compound, space group, case, theory, remark, result, measured
CaBa3, "P4/mmm, No. 123", -, r2SCAN-L, "doubtful: the average over energy may be far from the value at the Fermi level itself, and can even change the other way", mean density of states in a window of roughly ±0.2 eV centred on EF 1.553 states/eV per atom, -
Pd2Co3La, "Cmmm, No. 65", -1% uniaxial deformation along [010], r2SCAN+rVV10, -, mean density of states in a window of roughly ±0.2 eV centred on EF 0.846 states/eV per atom; spin polarisation near the Fermi level -67.46 %; maximum spin magnetic moment on a single atom 1.900 Bohr magnetons; E_strained − E_unstrained 0.687 meV/atom; uniaxial normal stress (compression negative) -1.185 GPa, -
LN-type zinc metatitanate, -, -3% uniaxial deformation along [0001], PET-OMAD-S+D3(BJ) (machine-learned potential), -, mean atomic volume 10 Å3/atom, -
HfSiO4 (hafnium(IV) silicate), "I41/a, No. 88", at the lattice parameters of TiSiO4, HSE06 hybrid DFT, -, calculated band gap Eg 7.1 eV, unstrained HfSiO4 (amorphous): band gap = 6.0 eV
TaLaCa2O6, "R-3, No. 148", -, SevenNet-l3i5+D3(BJ) (machine-learned potential), -, bulk modulus 124 GPa, -
Cd5Mg2STe6, "R3m, No. 160", "biaxial ε∥ = +2.4%, (0001) plane", PET-MAD-S 1.6 (machine-learned potential), -, lowest optical-branch frequency at the BZ center (negative for an imaginary mode) 16.40 1/cm, -
Sn2Hg2As3Sb, "C2, No. 5", -, MACE-MPA-0 (machine-learned potential), without LO-TO splitting, highest-frequency Γ mode without LO–TO splitting 188 1/cm, -
SrGa2 (strontium digallide), "P6/mmm, No. 191", at the lattice parameters of LaGa2, HSE06 hybrid DFT, -, mean density of states in a window of roughly ±0.2 eV centred on EF 0.416 states/eV per atom; average Fermi velocity 5.580 10⁵ m/s, -
MgSe (magnesium selenide), "P42/mnm, No. 136", -, DFT (PBEsol), without LO-TO splitting, highest-frequency Γ mode without LO–TO splitting 310 1/cm, -
RuCoSrGe2, "I-4m2, No. 119", -, MACE-MPA-0 (machine-learned potential), -, lowest optical-branch frequency at the BZ center (negative for an imaginary mode) 111.0 1/cm, -
GeSiC, "P3m1, No. 156", P = 12 GPa, HSE06 hybrid DFT, -, mean atomic volume 13 Å3/atom, -
TlGaSSe, P63mc, -, DFT-LDA, -, ΔEf -0.4 eV atom⁻¹, -
AlCu2Co, "Pmmm, No. 47", -, SevenNet-l3i5 (machine-learned potential), -, modulus of rigidity (Hill average) 47.94 GPa; isotropic Young's modulus in the Voigt–Reuss–Hill (VRH) scheme 130.4 GPa; polycrystalline Poisson's ratio ν (Hill average) 0.360; polycrystalline longitudinal sound velocity 5.431 km/s; polycrystalline transverse sound velocity 2.541 km/s; θD from the mean sound velocity 372.9 K, -
Ga3AlN3As, P3m1, -, HISS+SOC, -, calculated band gap Eg 0.0 eV, -
BiHgSbF8, "Cm, No. 8", -, AM05, -, directionally averaged hole effective mass (harmonic mean) 2.010 m_e, -
ZnMgSeS, "P1, No. 1", "biaxial ε∥ = +2.4%, (001) plane", HSE06 hybrid DFT, -, calculated smallest direct gap 2.850 eV, -
Ag4PdCu, "Pmmm, No. 47", -, SevenNet-0 (machine-learned potential), -, modulus of rigidity (Hill average) 19.29 GPa; isotropic Young's modulus in the Voigt–Reuss–Hill (VRH) scheme 54.30 GPa; polycrystalline Poisson's ratio ν (Hill average) 0.408; polycrystalline longitudinal sound velocity 3.514 km/s; polycrystalline transverse sound velocity 1.388 km/s; θD from the mean sound velocity 183.5 K, -
Al2Zn2O5, "Ima2, No. 46", -, r2SCAN+D3(BJ), -, electron band mass 0.34 m_e, -
Mo4W5, "I4/mmm, No. 139", "biaxial ε∥ = -3%, (100) plane", DFT (PBEsol), -, lowest optical-branch frequency at the BZ center (negative for an imaginary mode) 117.7 1/cm, -
PbAlMn, "Pnma, No. 62", -, SCAN, -, total magnetic moment per atom 1.2 μ_B/atom, -
PbCaS2, "R-3m, No. 166", -, PET-MAD-S 1.6+D3(BJ) (machine-learned potential), -, mean atomic volume 25 Å3/atom, -
SnHgSr, "P63mc, No. 186", +2% uniaxial deformation along [0001], r2SCAN meta-GGA, -, a-axis length 4.908 angstrom; lattice parameter c 8.524 angstrom; crystal density 7.600 g/cm3; average distance from each atom to its closest neighbor 3.047 angstrom; shortest Sr nearest-neighbour distance 3.347 angstrom; maximum distance from Sr to its first-shell neighbors 4.262 angstrom, -
InBiCa2S5, "Cmc21, No. 36", -, r2SCAN+rVV10, -, directionally averaged hole effective mass (harmonic mean) 0.616 m_e, -
Ti2MoS4Se2, P-6m2, -, optB86b-vdW, -, mean density of states in a window of roughly ±0.2 eV centred on EF 0.478 states/eV per atom, -
CaCu2In, Fm-3m, -, r2SCAN meta-GGA, -, "mean density of states in a window of roughly ±0.2 eV centred on EF 0.439 states/eV per atom; average Fermi velocity 7.674 10⁵ m/s; Drude ħω_p (rms average over x, y and z) 6.445 eV; direction-averaged ρλ 10.36 10⁻¹⁶ Ω m²", -
Pb5Sb2OTe, "P4/mmm, No. 123", -, DFT (PBEsol), -, mean atomic volume 29 Å3/atom, -
Al2Ni3Mo, "P4/mmm, No. 123", -, rSCAN, -, mean density of states in a window of roughly ±0.2 eV centred on EF 0.635 states/eV per atom, -
In2SSeTe, "Cm, No. 8", -, PET-OMat-S+D3(BJ) (machine-learned potential), -, "lowest optical-branch frequency at the BZ center (negative for an imaginary mode) 34.19 1/cm; κl,avg (300 K) 1.760 W/mK; average κL at 300 K (isotopically pure) 1.772 W/mK", -
Al4As3Bi, "P-43m, No. 215", at the lattice parameters of Ga4As3Bi, HSE06 hybrid DFT, -, calculated smallest direct gap 0.989 eV, -
AlNiRuTa, "F-43m, No. 216", -, HSE06 hybrid DFT, -, average Fermi velocity 4.618 10⁵ m/s; elastic tensor component C11 210.3 GPa; elastic tensor component C12 241.0 GPa; elastic tensor component C44 110.3 GPa, -
LaCa, "P4/nmm, No. 129", -, revTPSS, -, mean atomic volume 39 Å3/atom, -
IrNaF6, "R-3m, No. 166", -, HSE06 hybrid DFT, -, ΔEf -1.9 eV atom⁻¹, -